Relaxed structures from a DFT study of an uncharged 180° domain wall in an SnS-type monolayer of GeS; at +4% strain along the armchair axis with the other axis held

They can include metastable forms, forms that only their symmetry keeps from distorting, and reference structures, such as a clean host or a free molecule. Many lattices were held, and may come from another functional.

A free-standing sheet (12 Ge and 12 S atoms), relaxed in r2SCAN+rVV10:
24
Lattice="4.7798 0 0 0 21.2092 0 0 0 17" pbc="T T F"
S 0.217 0 7.282
Ge 3.334 1.875 7.252
Ge 3.506 5.302 7.267
Ge 3.334 8.73 7.252
S 0.217 10.605 7.282
Ge 1.881 12.48 7.252
Ge 1.708 15.907 7.267
Ge 1.881 19.334 7.252
S 0.306 3.541 7.575
S 0.306 7.064 7.575
S 0.129 14.145 7.575
S 0.129 17.668 7.575
S 2.626 1.687 9.503
S 2.735 5.302 9.542
S 2.626 8.918 9.503
S 2.588 12.292 9.503
S 2.48 15.907 9.542
S 2.588 19.522 9.503
Ge 0.217 0 9.559
Ge 0.217 10.605 9.559
Ge 1.149 3.526 9.845
Ge 1.149 7.078 9.845
Ge 4.066 14.131 9.845
Ge 4.066 17.683 9.845

A free-standing sheet (12 Ge and 12 S atoms), relaxed in r2SCAN+rVV10:
24
Lattice="4.7798 0 0 0 21.2092 0 0 0 17" pbc="T T F"
Ge 2.998 1.767 7.204
Ge 2.998 5.302 7.204
Ge 2.998 8.837 7.204
Ge 2.998 12.372 7.204
Ge 2.998 15.907 7.204
Ge 2.998 19.442 7.204
S 4.606 0 7.516
S 4.606 3.535 7.516
S 4.606 7.07 7.516
S 4.606 10.605 7.516
S 4.606 14.139 7.516
S 4.606 17.674 7.516
S 2.216 1.767 9.484
S 2.216 5.302 9.484
S 2.216 8.837 9.484
S 2.216 12.372 9.484
S 2.216 15.907 9.484
S 2.216 19.442 9.484
Ge 0.608 0 9.796
Ge 0.608 3.535 9.796
Ge 0.608 7.07 9.796
Ge 0.608 10.605 9.796
Ge 0.608 14.139 9.796
Ge 0.608 17.674 9.796

A free-standing sheet (12 Ge and 12 S atoms), relaxed in r2SCAN+rVV10:
24
Lattice="4.7798 0 0 0 21.2092 0 0 0 17" pbc="T T F"
Ge 3.611 1.876 6.987
Ge 1.604 12.48 6.987
Ge 3.614 5.348 7.181
Ge 1.601 15.953 7.181
Ge 3.541 8.876 7.298
Ge 1.673 19.481 7.298
S 0.496 3.601 7.401
S 4.719 14.206 7.401
S 0.412 7.102 7.542
S 0.022 17.707 7.542
S 0.426 10.532 7.791
S 0.009 21.136 7.791
S 2.816 1.84 9.209
S 2.399 12.445 9.209
S 2.802 5.27 9.458
S 2.412 15.874 9.458
S 2.885 8.771 9.599
S 2.329 19.375 9.599
Ge 1.151 3.496 9.702
Ge 4.063 14.101 9.702
Ge 1.224 7.024 9.819
Ge 3.99 17.628 9.819
Ge 1.221 10.496 10.013
Ge 3.993 21.101 10.013

A free-standing sheet (20 Ge and 20 S atoms), relaxed in r2SCAN+rVV10:
40
Lattice="4.7798 0 0 0 35.3486 0 0 0 17" pbc="T T F"
S 0.217 0 7.241
Ge 3.352 1.899 7.218
Ge 3.535 5.36 7.244
Ge 3.535 12.314 7.244
Ge 3.352 15.775 7.218
S 0.217 17.674 7.241
Ge 1.862 19.574 7.218
Ge 1.68 23.034 7.244
Ge 1.68 29.989 7.244
Ge 1.862 33.449 7.218
Ge 3.539 8.837 7.252
Ge 1.675 26.511 7.252
S 0.321 3.574 7.552
S 0.377 7.093 7.561
S 0.377 10.581 7.561
S 0.321 14.1 7.552
S 0.114 21.248 7.552
S 0.057 24.768 7.561
S 0.057 28.255 7.561
S 0.114 31.774 7.552
Ge 0.217 0 9.515
S 2.641 1.7 9.465
S 2.758 5.334 9.523
S 2.761 8.837 9.539
S 2.758 12.34 9.523
S 2.641 15.974 9.465
Ge 0.217 17.674 9.515
S 2.574 19.374 9.465
S 2.456 23.009 9.523
S 2.454 26.511 9.539
S 2.456 30.014 9.523
S 2.574 33.649 9.465
Ge 1.173 3.548 9.816
Ge 1.147 7.084 9.848
Ge 1.147 10.59 9.848
Ge 1.173 14.126 9.816
Ge 4.042 21.222 9.816
Ge 4.067 24.758 9.848
Ge 4.067 28.265 9.848
Ge 4.042 31.801 9.816

A free-standing sheet (20 Ge and 20 S atoms), relaxed in r2SCAN+rVV10:
40
Lattice="4.7798 0 0 0 35.3486 0 0 0 17" pbc="T T F"
Ge 2.998 1.767 7.204
Ge 2.998 5.302 7.204
Ge 2.998 8.837 7.204
Ge 2.998 12.372 7.204
Ge 2.998 15.907 7.204
Ge 2.998 19.442 7.204
Ge 2.998 22.977 7.204
Ge 2.998 26.511 7.204
Ge 2.998 30.046 7.204
Ge 2.998 33.581 7.204
S 4.606 0 7.516
S 4.606 3.535 7.516
S 4.606 7.07 7.516
S 4.606 10.605 7.516
S 4.606 14.139 7.516
S 4.606 17.674 7.516
S 4.606 21.209 7.516
S 4.606 24.744 7.516
S 4.606 28.279 7.516
S 4.606 31.814 7.516
S 2.216 1.767 9.484
S 2.216 5.302 9.484
S 2.216 8.837 9.484
S 2.216 12.372 9.484
S 2.216 15.907 9.484
S 2.216 19.442 9.484
S 2.216 22.977 9.484
S 2.216 26.511 9.484
S 2.216 30.046 9.484
S 2.216 33.581 9.484
Ge 0.608 0 9.796
Ge 0.608 3.535 9.796
Ge 0.608 7.07 9.796
Ge 0.608 10.605 9.796
Ge 0.608 14.139 9.796
Ge 0.608 17.674 9.796
Ge 0.608 21.209 9.796
Ge 0.608 24.744 9.796
Ge 0.608 28.279 9.796
Ge 0.608 31.814 9.796

A free-standing sheet (20 Ge and 20 S atoms), relaxed in r2SCAN+rVV10:
40
Lattice="4.7798 0 0 0 35.3486 0 0 0 17" pbc="T T F"
Ge 3.608 1.878 6.997
Ge 1.606 19.552 6.997
Ge 3.619 5.36 7.146
Ge 1.596 23.034 7.146
Ge 3.603 8.863 7.195
Ge 3.613 12.37 7.233
Ge 1.611 26.537 7.195
Ge 1.601 30.044 7.233
Ge 3.553 15.908 7.312
Ge 1.662 33.582 7.312
S 0.498 3.611 7.389
S 4.716 21.285 7.389
S 0.44 7.111 7.485
S 0.441 10.609 7.52
S 4.774 24.785 7.485
S 4.773 28.283 7.52
S 0.422 14.13 7.576
S 0.013 31.804 7.576
S 0.434 17.584 7.779
S 0 35.258 7.779
S 2.824 1.858 9.221
S 2.39 19.532 9.221
S 2.812 5.312 9.424
S 2.403 22.986 9.424
S 2.831 8.833 9.48
S 2.83 12.331 9.515
S 2.383 26.507 9.48
S 2.384 30.005 9.515
S 2.888 15.831 9.611
S 2.326 33.505 9.611
Ge 1.163 3.534 9.688
Ge 4.051 21.208 9.688
Ge 1.223 7.072 9.767
Ge 1.213 10.579 9.805
Ge 3.991 24.746 9.767
Ge 4.001 28.253 9.805
Ge 1.229 14.082 9.854
Ge 3.986 31.756 9.854
Ge 1.218 17.564 10.003
Ge 3.996 35.238 10.003

A free-standing sheet (12 Ge and 12 S atoms), relaxed in PBEsol:
24
Lattice="4.1926 0 0 0 22.4169 0 0 0 17" pbc="T T F"
S 0.191 0 7.298
Ge 2.634 1.897 7.328
Ge 2.806 5.604 7.292
Ge 2.634 9.312 7.328
S 0.191 11.208 7.298
Ge 1.94 13.105 7.328
Ge 1.768 16.813 7.292
Ge 1.94 20.52 7.328
S 0.25 3.729 7.384
S 0.25 7.48 7.384
S 0.131 14.937 7.384
S 0.131 18.688 7.384
Ge 0.191 0 9.624
S 2.364 5.604 9.624
Ge 0.191 11.208 9.624
S 2.209 16.813 9.624
S 2.314 1.844 9.654
Ge 0.683 3.745 9.715
Ge 0.683 7.464 9.715
S 2.314 9.365 9.654
S 2.259 13.052 9.654
Ge 3.891 14.953 9.715
Ge 3.891 18.672 9.715
S 2.259 20.573 9.654

A free-standing sheet (12 Ge and 12 S atoms), relaxed in PBEsol:
24
Lattice="4.1926 0 0 0 22.4169 0 0 0 17" pbc="T T F"
Ge 2.51 1.868 7.273
Ge 2.51 5.604 7.273
Ge 2.51 9.34 7.273
Ge 2.51 13.077 7.273
Ge 2.51 16.813 7.273
Ge 2.51 20.549 7.273
S 4.16 0 7.391
S 4.16 3.736 7.391
S 4.16 7.472 7.391
S 4.16 11.208 7.391
S 4.16 14.945 7.391
S 4.16 18.681 7.391
S 2.064 1.868 9.609
S 2.064 5.604 9.609
S 2.064 9.34 9.609
S 2.064 13.077 9.609
S 2.064 16.813 9.609
S 2.064 20.549 9.609
Ge 0.414 0 9.727
Ge 0.414 3.736 9.727
Ge 0.414 7.472 9.727
Ge 0.414 11.208 9.727
Ge 0.414 14.945 9.727
Ge 0.414 18.681 9.727

A free-standing sheet (12 Ge and 12 S atoms), relaxed in PBEsol:
24
Lattice="4.1926 0 0 0 22.4169 0 0 0 17" pbc="T T F"
Ge 2.601 1.931 7.349
Ge 2.804 5.629 7.285
Ge 2.715 9.345 7.304
S 0.266 11.192 7.325
Ge 1.973 13.14 7.349
Ge 1.769 16.837 7.285
Ge 1.859 20.553 7.304
S 0.115 22.4 7.325
S 0.25 3.735 7.358
S 0.268 7.481 7.385
S 0.131 14.944 7.358
S 0.113 18.69 7.385
S 2.364 5.595 9.615
S 2.347 9.341 9.642
S 2.21 16.804 9.615
S 2.227 20.55 9.642
S 2.362 1.885 9.675
Ge 0.619 3.732 9.696
Ge 0.708 7.448 9.715
Ge 0.504 11.145 9.651
S 2.211 13.093 9.675
Ge 3.955 14.94 9.696
Ge 3.866 18.656 9.715
Ge 4.07 22.354 9.651

A free-standing sheet (20 Ge and 20 S atoms), relaxed in PBEsol:
40
Lattice="4.1926 0 0 0 37.3616 0 0 0 17" pbc="T T F"
S 0.191 0 7.291
Ge 2.641 1.907 7.322
Ge 2.823 5.629 7.284
Ge 2.833 9.34 7.28
Ge 2.823 13.052 7.284
Ge 2.641 16.774 7.322
S 0.191 18.681 7.291
Ge 1.933 20.587 7.322
Ge 1.751 24.31 7.284
Ge 1.741 28.021 7.28
Ge 1.751 31.733 7.284
Ge 1.933 35.455 7.322
S 0.255 3.743 7.384
S 0.294 7.482 7.395
S 0.294 11.198 7.395
S 0.255 14.938 7.384
S 0.126 22.424 7.384
S 0.088 26.163 7.395
S 0.088 29.879 7.395
S 0.126 33.619 7.384
Ge 0.191 0 9.617
S 2.316 1.85 9.648
S 2.38 5.618 9.618
S 2.391 9.34 9.618
S 2.38 13.063 9.618
S 2.316 16.83 9.648
Ge 0.191 18.681 9.617
S 2.258 20.531 9.648
S 2.194 24.298 9.618
S 2.183 28.021 9.618
S 2.194 31.744 9.618
S 2.258 35.511 9.648
Ge 0.693 3.759 9.714
Ge 0.735 7.483 9.733
Ge 0.735 11.198 9.733
Ge 0.693 14.922 9.714
Ge 3.881 22.44 9.714
Ge 3.839 26.164 9.733
Ge 3.839 29.879 9.733
Ge 3.881 33.603 9.714

A free-standing sheet (20 Ge and 20 S atoms), relaxed in PBEsol:
40
Lattice="4.1926 0 0 0 37.3616 0 0 0 17" pbc="T T F"
Ge 2.51 1.868 7.273
Ge 2.51 5.604 7.273
Ge 2.51 9.34 7.273
Ge 2.51 13.077 7.273
Ge 2.51 16.813 7.273
Ge 2.51 20.549 7.273
Ge 2.51 24.285 7.273
Ge 2.51 28.021 7.273
Ge 2.51 31.757 7.273
Ge 2.51 35.493 7.273
S 4.16 0 7.391
S 4.16 3.736 7.391
S 4.16 7.472 7.391
S 4.16 11.208 7.391
S 4.16 14.945 7.391
S 4.16 18.681 7.391
S 4.16 22.417 7.391
S 4.16 26.153 7.391
S 4.16 29.889 7.391
S 4.16 33.625 7.391
S 2.064 1.868 9.609
S 2.064 5.604 9.609
S 2.064 9.34 9.609
S 2.064 13.077 9.609
S 2.064 16.813 9.609
S 2.064 20.549 9.609
S 2.064 24.285 9.609
S 2.064 28.021 9.609
S 2.064 31.757 9.609
S 2.064 35.493 9.609
Ge 0.414 0 9.727
Ge 0.414 3.736 9.727
Ge 0.414 7.472 9.727
Ge 0.414 11.208 9.727
Ge 0.414 14.945 9.727
Ge 0.414 18.681 9.727
Ge 0.414 22.417 9.727
Ge 0.414 26.153 9.727
Ge 0.414 29.889 9.727
Ge 0.414 33.625 9.727

A free-standing sheet (20 Ge and 20 S atoms), relaxed in PBEsol:
40
Lattice="4.1926 0 0 0 37.3616 0 0 0 17" pbc="T T F"
Ge 2.821 5.647 7.278
Ge 2.845 9.352 7.271
Ge 2.839 13.062 7.279
Ge 2.728 16.799 7.305
S 0.272 18.654 7.326
Ge 1.753 24.328 7.278
Ge 1.729 28.033 7.271
Ge 1.734 31.743 7.279
Ge 1.846 35.48 7.305
S 0.109 37.335 7.326
Ge 2.61 1.939 7.35
S 0.259 3.746 7.357
S 0.305 7.492 7.382
S 0.305 11.207 7.391
S 0.276 14.932 7.395
Ge 1.963 20.62 7.35
S 0.122 22.427 7.357
S 0.077 26.173 7.382
S 0.076 29.887 7.391
S 0.105 33.613 7.395
S 2.372 5.617 9.605
S 2.402 9.342 9.609
S 2.401 13.057 9.618
S 2.355 16.802 9.643
Ge 0.514 18.61 9.65
S 2.202 24.297 9.605
S 2.172 28.023 9.609
S 2.173 31.738 9.618
S 2.218 35.483 9.643
Ge 4.06 37.291 9.65
S 2.368 1.895 9.674
Ge 0.632 3.75 9.695
Ge 0.743 7.487 9.721
Ge 0.749 11.197 9.729
Ge 0.725 14.902 9.722
S 2.206 20.576 9.674
Ge 3.942 22.43 9.695
Ge 3.831 26.168 9.721
Ge 3.825 29.877 9.729
Ge 3.849 33.582 9.722

A free-standing sheet (12 Ge and 12 S atoms), relaxed in LDA:
24
Lattice="4.1232 0 0 0 22.2894 0 0 0 17" pbc="T T F"
S 0.187 0 7.311
Ge 2.559 1.881 7.33
Ge 2.723 5.572 7.299
Ge 2.559 9.263 7.33
S 0.187 11.145 7.311
Ge 1.939 13.026 7.33
Ge 1.774 16.717 7.299
Ge 1.939 20.408 7.33
S 0.24 3.708 7.382
S 0.24 7.437 7.382
S 0.135 14.852 7.382
S 0.135 18.582 7.382
Ge 0.187 0 9.632
S 2.317 5.572 9.623
Ge 0.187 11.145 9.632
S 2.181 16.717 9.623
S 2.273 1.837 9.65
Ge 0.634 3.723 9.706
Ge 0.634 7.421 9.706
S 2.273 9.308 9.65
S 2.225 12.982 9.65
Ge 3.864 14.868 9.706
Ge 3.864 18.566 9.706
S 2.225 20.452 9.65

A free-standing sheet (12 Ge and 12 S atoms), relaxed in LDA:
24
Lattice="4.1232 0 0 0 22.2894 0 0 0 17" pbc="T T F"
Ge 2.458 1.857 7.28
Ge 2.458 5.572 7.28
Ge 2.458 9.287 7.28
Ge 2.458 13.002 7.28
Ge 2.458 16.717 7.28
Ge 2.458 20.432 7.28
S 4.102 0 7.392
S 4.102 3.715 7.392
S 4.102 7.43 7.392
S 4.102 11.145 7.392
S 4.102 14.86 7.392
S 4.102 18.575 7.392
S 2.04 1.857 9.608
S 2.04 5.572 9.608
S 2.04 9.287 9.608
S 2.04 13.002 9.608
S 2.04 16.717 9.608
S 2.04 20.432 9.608
Ge 0.396 0 9.72
Ge 0.396 3.715 9.72
Ge 0.396 7.43 9.72
Ge 0.396 11.145 9.72
Ge 0.396 14.86 9.72
Ge 0.396 18.575 9.72

A free-standing sheet (12 Ge and 12 S atoms), relaxed in LDA:
24
Lattice="4.1232 0 0 0 22.2894 0 0 0 17" pbc="T T F"
S 0.145 -0.002 7.33
Ge 2.716 5.589 7.294
Ge 2.63 9.286 7.31
S 0.23 11.143 7.33
Ge 1.782 16.734 7.294
Ge 1.868 20.431 7.31
Ge 2.49 1.897 7.35
S 0.228 3.707 7.363
S 0.25 7.437 7.382
Ge 2.008 13.042 7.35
S 0.146 14.852 7.363
S 0.125 18.581 7.382
S 2.311 5.565 9.618
S 2.29 9.295 9.637
Ge 0.428 11.105 9.65
S 2.187 16.71 9.618
S 2.208 20.44 9.637
Ge 4.07 22.25 9.65
S 2.291 1.86 9.67
Ge 0.569 3.716 9.69
Ge 0.654 7.413 9.706
S 2.207 13.004 9.67
Ge 3.929 14.861 9.69
Ge 3.844 18.558 9.706

A free-standing sheet (20 Ge and 20 S atoms), relaxed in LDA:
40
Lattice="4.1232 0 0 0 37.149 0 0 0 17" pbc="T T F"
S 0.187 0 7.309
Ge 2.567 1.89 7.327
Ge 2.747 5.594 7.289
Ge 2.76 9.287 7.284
Ge 2.747 12.981 7.289
Ge 2.567 16.685 7.327
S 0.187 18.575 7.309
Ge 1.931 20.464 7.327
Ge 1.75 24.168 7.289
Ge 1.738 27.862 7.284
Ge 1.75 31.555 7.289
Ge 1.931 35.259 7.327
S 0.246 3.719 7.383
S 0.283 7.438 7.392
S 0.283 11.137 7.392
S 0.246 14.856 7.383
S 0.129 22.293 7.383
S 0.092 26.012 7.392
S 0.092 29.711 7.392
S 0.129 33.43 7.383
Ge 0.187 0 9.628
S 2.275 1.843 9.647
S 2.334 5.583 9.616
S 2.346 9.287 9.614
S 2.334 12.991 9.616
S 2.275 16.732 9.647
Ge 0.187 18.575 9.628
S 2.223 20.417 9.647
S 2.164 24.158 9.616
S 2.152 27.862 9.614
S 2.164 31.566 9.616
S 2.223 35.306 9.647
Ge 0.646 3.737 9.707
Ge 0.696 7.44 9.722
Ge 0.696 11.135 9.722
Ge 0.646 14.838 9.707
Ge 3.852 22.311 9.707
Ge 3.802 26.014 9.722
Ge 3.802 29.709 9.722
Ge 3.852 33.412 9.707

A free-standing sheet (20 Ge and 20 S atoms), relaxed in LDA:
40
Lattice="4.1232 0 0 0 37.149 0 0 0 17" pbc="T T F"
Ge 2.458 1.857 7.28
Ge 2.458 5.572 7.28
Ge 2.458 9.287 7.28
Ge 2.458 13.002 7.28
Ge 2.458 16.717 7.28
Ge 2.458 20.432 7.28
Ge 2.458 24.147 7.28
Ge 2.458 27.862 7.28
Ge 2.458 31.577 7.28
Ge 2.458 35.292 7.28
S 4.102 0 7.392
S 4.102 3.715 7.392
S 4.102 7.43 7.392
S 4.102 11.145 7.392
S 4.102 14.86 7.392
S 4.102 18.575 7.392
S 4.102 22.289 7.392
S 4.102 26.004 7.392
S 4.102 29.719 7.392
S 4.102 33.434 7.392
S 2.04 1.857 9.608
S 2.04 5.572 9.608
S 2.04 9.287 9.608
S 2.04 13.002 9.608
S 2.04 16.717 9.608
S 2.04 20.432 9.608
S 2.04 24.147 9.608
S 2.04 27.862 9.608
S 2.04 31.577 9.608
S 2.04 35.292 9.608
Ge 0.396 0 9.72
Ge 0.396 3.715 9.72
Ge 0.396 7.43 9.72
Ge 0.396 11.145 9.72
Ge 0.396 14.86 9.72
Ge 0.396 18.575 9.72
Ge 0.396 22.289 9.72
Ge 0.396 26.004 9.72
Ge 0.396 29.719 9.72
Ge 0.396 33.434 9.72

A free-standing sheet (20 Ge and 20 S atoms), relaxed in LDA:
40
Lattice="4.1232 0 0 0 37.149 0 0 0 17" pbc="T T F"
Ge 2.735 5.604 7.288
Ge 2.762 9.295 7.28
Ge 2.755 12.99 7.285
Ge 2.642 16.703 7.31
S 0.232 18.566 7.331
Ge 1.763 24.179 7.288
Ge 1.736 27.87 7.28
Ge 1.743 31.564 7.285
Ge 1.856 35.277 7.31
S 0.143 37.141 7.331
Ge 2.496 1.902 7.351
S 0.235 3.715 7.363
S 0.283 7.444 7.385
S 0.285 11.143 7.39
S 0.258 14.852 7.39
Ge 2.002 20.477 7.351
S 0.14 22.289 7.363
S 0.091 26.018 7.385
S 0.089 29.717 7.39
S 0.116 33.427 7.39
S 2.32 5.58 9.61
S 2.347 9.289 9.61
S 2.345 12.988 9.615
S 2.297 16.717 9.637
Ge 0.435 18.53 9.649
S 2.178 24.154 9.61
S 2.151 27.864 9.61
S 2.153 31.563 9.615
S 2.201 35.292 9.637
Ge 4.063 37.104 9.649
S 2.294 1.866 9.669
Ge 0.581 3.729 9.69
Ge 0.694 7.442 9.715
Ge 0.7 11.137 9.72
Ge 0.673 14.828 9.712
S 2.204 20.44 9.669
Ge 3.917 22.304 9.69
Ge 3.804 26.017 9.715
Ge 3.798 29.711 9.72
Ge 3.825 33.402 9.712
